Within DFT-PBEsol, Si at the coherent Rh(111)/Ru(0001) interface (one solute per 0.75 nm² of interface, lattice-matched at 1:1 surface cells with a 0° twist, mismatch strain of -0.6% and -0.6% taken up by Ru) (remark: the same calculation in r2SCAN missed its lab check; an idealized interface, with no sites tried inside the Ru; the conductor would break within itself first) is found to have a Rice-Wang change in work of separation per solute atom, solute on the Rh fracture surface (negative if embrittling) of -0.61 eV. N at the (20-21)[1-210] symmetric tilt grain boundary in hcp Ru (one solute atom per 0.72 nm²) was studied in DFT (r2SCAN) (remark: only its sign was checked against measurements; the host has moments that may be an artifact), where its Rice-Wang change in work of separation per solute atom, solute left in its as-cleaved position (negative if embrittling) equals -1.54 eV and its change in work of separation per area, solute retained at the site exposed by cleavage equals -0.34 J/m². Within RPBE, interstitial H at the Σ5 (310)[001] symmetric tilt grain boundary in θ-CuAl2 (one solute atom per 0.91 nm²) (remark: not checked against measurements) is found to have a Rice-Wang change in work of separation per solute atom, solute left in its as-cleaved position (negative if embrittling) of -0.58 eV. interstitial C at the metastable form of the coincidence interface of Al-terminated θ-CuAl2(001) with Ta-terminated WC-type TaN(0001) (one solute atom per 1.08 nm², matched at 3:15 surface cells, rotated by 15°, TaN strained by 0.1% and -3.7%) was studied in DFT-PBEsol (remark: the same calculation in r2SCAN missed its lab check; an idealized interface, with no sites tried inside the TaN; the clean interface may be only metastable; the conductor would break within itself first; the fracture surfaces are metastable), where its Rice-Wang strengthening energy per solute atom (positive = strengthening, negative = embrittling), solute remaining on the TaN surface equals -0.96 eV. interstitial B at the coincidence interface of Si-terminated CoSi2(111) with Ta-terminated WC-type TaN(0001) (one solute atom per 0.86 nm², matched at 7:12 surface cells, rotated by 10.9°, TaN strained by -2.2% and -2.2%) was studied in RPBE (remark: the same calculation in r2SCAN missed its lab check; an idealized interface, with no sites tried inside the TaN; the conductor would break within itself first), where its Rice-Wang strengthening energy per solute atom (positive = strengthening, negative = embrittling), solute remaining on the TaN surface equals 0.44 eV. Within RPBE, P segregant at the coincidence interface between Mo(110) and β-Si₃N₄(0001) (A = 1.05 nm² per solute, coincidence lattice of 15:2 surface meshes, azimuthal rotation 19.5°, Si₃N₄ strained by 3.6% and 1.5%) (remark: the same calculation in r2SCAN missed its lab check; an idealized interface, with no sites tried inside the Si3N4; the fracture surfaces are metastable) is found to have a Rice-Wang change in work of separation per solute atom, solute on the Mo fracture surface (negative if embrittling) of -0.86 eV. Within DFT (r2SCAN), Si at the Σ11 (113)[1-10] symmetric tilt grain boundary in bcc Mo (one solute atom per 0.99 nm²) (remark: only its sign was checked against measurements) is found to have a Rice-Wang change in work of separation per solute atom, solute left in its as-cleaved position (negative if embrittling) of -0.26 eV and a change in work of separation per area, solute retained at the site exposed by cleavage of -0.04 J/m². Within DFT-PBEsol, Mo substituting for Al at the Σ5 (310)[001] symmetric tilt grain boundary in CsCl-type RhAl (one solute atom per 0.84 nm²) (remark: not checked against measurements) is found to have a Rice-Wang change in work of separation per solute atom, solute left in its as-cleaved position (negative if embrittling) of 0.69 eV. Within DFT (r2SCAN), zinc impurity at the CSL Σ5 (310)[001] symmetric tilt boundary in fcc rhodium (A = 0.91 nm² per solute) (remark: only its sign was checked against measurements) is found to have a Rice-Wang strengthening energy per solute atom (positive = strengthening, negative = embrittling), solute in its most stable site on either fracture surface of -0.77 eV and a change in work of separation per area, solute in the most favourable surface site on either side of the fracture of -0.14 J/m². Within DFT-PBEsol, Pd at the Cu/TaN coincidence phase boundary, (111) plane of Cu against the Ta-terminated (0001) plane of WC-type TaN (A = 0.66 nm² per solute, coincidence lattice of 4:3 surface meshes, azimuthal rotation 30°, TaN strained by -0.6% and -0.6%) (remark: the same calculation in r2SCAN missed its lab check; an idealized interface, with no sites tried inside the TaN; the conductor would break within itself first) is found to have a Rice-Wang change in work of separation per solute atom, solute on the Cu fracture surface (negative if embrittling) of 0.08 eV. Co at the Ru(0001)/TiN(111) coincidence interface with N-terminated TiN (A = 1.01 nm² per solute, coincidence lattice of 16:13 surface meshes, azimuthal rotation 13.9°, TiN strained by 0.3% and 0.3%) was studied in RPBE (remark: the same calculation in r2SCAN missed its lab check; an idealized interface, with no sites tried inside the TiN), where its Rice-Wang strengthening energy per solute atom (positive = strengthening, negative = embrittling), solute remaining on the TiN surface equals -0.30 eV. Ti substituting for Al at the metastable form of the coincidence interface of RuAl(110) with O-terminated α-quartz SiO2(0001) (A = 1.26 nm² per solute, coincidence lattice of 10:6 surface meshes, azimuthal rotation 0°, SiO₂ strained by 1.1% and -1%) was studied in DFT-PBEsol (remark: the same calculation in r2SCAN missed its lab check; an idealized interface, with no sites tried inside the SiO2; the partner has distorted; the clean interface may be only metastable; the interface was relaxed in a higher electronic state; the conductor would break within itself first; the fracture surfaces are metastable; the bare oxygen-rich face may have a lower form), where its Rice-Wang strengthening energy per solute atom (positive = strengthening, negative = embrittling), solute remaining on the RuAl surface equals 0.07 eV. Zn→Al substitution (Zn in place of Al) at the Σ3 (112)[11̄0] symmetric tilt GB in CsCl-structure RuAl (A = 0.87 nm² per solute) was studied in DFT-PBEsol (remark: not checked against measurements), where its Rice-Wang strengthening energy per solute atom (positive = strengthening, negative = embrittling), solute in its most stable site on either fracture surface equals -0.29 eV. Within RPBE+D4, C solute at the Rh(111)∥BLG coincidence-lattice interface (interfacial area of 0.81 nm² per solute, 13:16 surface-cell matching, rotated 13.9°, strains of -1.6% and -1.6% applied to the graphene) (remark: the same calculation in r2SCAN missed its lab check; an idealized interface, with no sites tried inside the graphene) is found to have a Rice-Wang strengthening energy per solute atom (negative if embrittling) with the solute on the graphene fracture surface of 5.59 eV. Within DFT (r2SCAN), P substituting for Mo at the tetragonal MoSi₂(110)/Ta-terminated WC-type TaN(0001) coincidence interface (A = 0.71 nm² per solute, coincidence lattice of 4:9 surface meshes, azimuthal rotation 0.1°, TaN strained by 2.8% and 2.5%) (remark: this method missed its lab check; an idealized interface, with no sites tried inside the TaN; the host has moments that may be an artifact; the conductor would break within itself first) is found to have a Rice-Wang strengthening energy per solute atom (positive = strengthening, negative = embrittling), solute remaining on the TaN surface of -3.14 eV and a ΔW_sep (solute on the TaN fracture surface) of -0.71 J/m². Within DFT (r2SCAN), Co impurity at the fcc-Cu Σ13(431)[1̄11] STGB (A = 0.98 nm² per solute) (remark: only its sign was checked against measurements) is found to have a Rice-Wang change in work of separation per solute atom, solute left in its as-cleaved position (negative if embrittling) of 0.23 eV and a change in work of separation per area, solute retained at the site exposed by cleavage of 0.04 J/m². Within DFT-PBEsol, Al₃Sc(111)/WC-type TaN(0001) CSL heterointerface (N-terminated TaN) with interstitial O (A = 0.87 nm² per solute, coincidence lattice of 1:4 surface meshes, azimuthal rotation 0°, TaN strained by -1.6% and -1.6%) (remark: the same calculation in r2SCAN missed its lab check; an idealized interface, with no sites tried inside the TaN; the fracture surfaces are metastable; the conductor would break within itself first) is found to have a Rice-Wang strengthening energy per solute atom (positive = strengthening, negative = embrittling), solute remaining on the TaN surface of 0.89 eV. Within DFT (r2SCAN), Zn solute atom at the [11̄0]-axis Σ11 symmetric tilt CSL boundary on the (113) plane of fcc Ir (A = 0.86 nm² per solute) (remark: only its sign was checked against measurements) is found to have a Rice-Wang change in work of separation per solute atom, solute left in its as-cleaved position (negative if embrittling) of -0.71 eV and a change in work of separation per area, solute retained at the site exposed by cleavage of -0.13 J/m². interstitial B at the Σ11 (113)[1-10] symmetric tilt grain boundary in L12 Al3Sc (one solute atom per 1.11 nm²) was studied in DFT (r2SCAN) (remark: not checked against measurements), where its Rice-Wang change in work of separation per solute atom, solute left in its as-cleaved position (negative if embrittling) equals 0.32 eV, its change in work of separation per area, solute retained at the site exposed by cleavage equals 0.05 J/m² and its free-surface segregation energy from an interstitial site in bulk Al₃Sc (negative if bound), solute left where the cleavage finds it equals -1.20 eV. Au at the coincidence interface of Cu(111) with β-Si3N4(0001) (one solute atom per 0.50 nm², matched at 9:1 surface cells, rotated by 0°, Si3N4 strained by -0.3% and -0.3%) was studied in DFT-PBEsol (remark: the same calculation in r2SCAN missed its lab check; an idealized interface, with no sites tried inside the Si3N4; the conductor would break within itself first; the fracture surfaces are metastable), where its Rice-Wang change in work of separation per solute atom, solute on the Cu fracture surface (negative if embrittling) equals -0.51 eV. Within DFT-PBEsol, Cu→Ni substitution (Cu in place of Ni) at the Σ3 (111)[11̄0] symmetric tilt GB in CsCl-structure NiAl (A = 0.57 nm² per solute) (remark: not checked against measurements) is found to have a Rice-Wang strengthening energy per solute atom (positive = strengthening, negative = embrittling), solute in its most stable site on either fracture surface of -0.47 eV. Within DFT (r2SCAN), substitutional Si on Al sites at the RuAl(110)/TiN(111) interface (Ti-terminated TiN) (A = 1.64 nm² per solute, coincidence lattice of 13:21 surface meshes, azimuthal rotation 11.3°, TiN strained by 1.7% and -1.2%) (remark: this method missed its lab check; an idealized interface, with no sites tried inside the TiN; the conductor would break within itself first) is found to have a Rice-Wang strengthening energy per solute atom (positive = strengthening, negative = embrittling), solute remaining on the RuAl surface of 0.16 eV and a ΔW_sep (solute on the RuAl fracture surface) of 0.02 J/m². Within DFT (r2SCAN), Cl substituting for Co at the Σ11 (113)[1-10] symmetric tilt grain boundary in fluorite CoSi2 (one solute atom per 0.94 nm²) (remark: not checked against measurements; the host has moments that may be an artifact; the fracture surfaces are metastable) is found to have a Rice-Wang strengthening energy per solute atom (positive = strengthening, negative = embrittling), solute in its most stable site on either fracture surface of -4.70 eV, a change in work of separation per area, solute in the most favourable surface site on either side of the fracture of -0.80 J/m² and a surface segregation energy from a substitutional site in bulk CoSi₂, solute at its most stable site on either fracture surface (negative if bound) of -5.61 eV. S replacing Ti at the (131) twin boundary in C54-phase TiSi₂ (one solute per 0.73 nm² of boundary, lattice parameters ordered a < b < c) was studied in DFT-PBEsol (remark: not checked against measurements), where its Rice-Wang strengthening energy per solute atom (positive = strengthening, negative = embrittling), solute in its most stable site on either fracture surface equals -3.10 eV.